DFT results

r2SCAN+rVV10 shifted to the HSE06 gap gives stannite Cu2ZnSiTe4 a calculated onset–gap separation (E_onset − E_gap) of 0.19 eV, a direct optical absorption onset E_onset at 10 μm⁻¹ of 1.92 eV, an absorption coefficient at 589 nm from direct transitions of 17 per μm and a photovoltaic efficiency limit of a 0.5 μm film from direct optical transitions of 26.5 %.
r²SCAN gives Nb3CS3 in P21/m an absorptive part ε2 of the interband dielectric function averaged from 800 to 2500 nm of 17.
r²SCAN gives Mg2ZnSi2 in P-1 a principal EFG component Vzz at the Zn site of 2.48 ×10²¹ V/m², an asymmetry parameter of the electric field gradient at Zn of 0.99, an absolute value of the nuclear quadrupole coupling constant of zinc of 7.32 MHz and a position of the highest-frequency peak in the zinc NQR spectrum of 1.94 MHz.
r²SCAN gives Sc4Rh2Cu3 in C2/m an unscreened Drude plasma energy of 3.44 eV, a minimum principal-axis bare plasma energy ħω_p,min of 3.09 eV, an energy of the lowest-lying plasmon of 12.39 eV, a plasmonic FOM (−Re ε/Im ε) at 633 nm of 0.30, a fraction of incident sunlight absorbed by an opaque specimen of 42 % and a visible light transmittance of a 10 nm film of 38 %.
r²SCAN predicts that CaYPt in P-62m has a density of states at the Fermi energy including spin-orbit interaction of 1.03 per eV per atom and an E_coh with spin-orbit coupling of 4.61 eV/atom.
HSE predicts that Li2AgPuCl6 in R3 has a calculated minimum direct band gap of 3.65 eV.
r²SCAN gives EuFe2P2 in I4/mmm an elastic constant C11 of 169 GPa, an elastic constant C12 of 33.7 GPa, an elastic constant C13 of 43.9 GPa, an elastic constant C33 of 75.0 GPa, an elastic constant C44 of 45.8 GPa and an elastic constant C66 of 70.4 GPa.
r²SCAN predicts that K3NpO4(O2) in P21/c has a 2p orbital population per O atom (occupied states) of 4.5 and an occupied O 2p band center relative to the valence band maximum of -2.89 eV.
r²SCAN predicts that Y10Si3Se7 in C2/m has a ρλ figure of merit along the worst transport axis of 24.4 ×10⁻¹⁶ Ω m².
r2SCAN+rVV10 shifted to the HSE06 gap predicts that Ca3GaAs3 in P63/m has a long-wavelength refractive index of 2.82, an electronic contribution to the dielectric constant of 7.96, a refractive index at a wavelength of 589 nm of 3.60, a birefringence Δn at long wavelengths of 0.392, a birefringence at 589 nm of 0.835 and a direct optical absorption onset E_onset at 1 μm⁻¹ of 2.22 eV.
r2SCAN + SOC gives RaAl2As2O7 in R32 a hole-band spin splitting of 6 meV and a conduction-band spin splitting Δc of 9 meV.
r²SCAN predicts that RhPt3 in Pm-3m has an Im ε_inter at ħω = 3 eV of 12 and an Im ε_inter at ħω = 5 eV of 4.3.
r²SCAN gives the 119Sn Mössbauer spectrum of MnSnO4 in I41md a Sn Mössbauer shift δ (w.r.t. CaSnO3 or SnO2) of 0.08 mm/s, a ΔEQ(Sn) of -0.70 mm/s, a principal EFG component Vzz at the Sn site of 8.48 ×10²¹ V/m² and an asymmetry parameter of the electric field gradient at Sn of 0.13.
r²SCAN gives HfPd14Zn in P4/mmm an average net Bader charge per Hf atom of 1.87 e, an average net Bader charge per Pd atom of -0.18 e and an average net Bader charge per Zn atom of 0.60 e.
r2SCAN+U gives LiFe(SeO3)2 in I-42d an ab-plane hole mass of 16 m_e and a hole effective mass along [001] of 15 m_e.
r²SCAN gives Ta2VRh5 in Pbam a density of states at the Fermi energy including spin-orbit interaction of 0.47 per eV per atom and an E_coh with spin-orbit coupling of 6.32 eV/atom.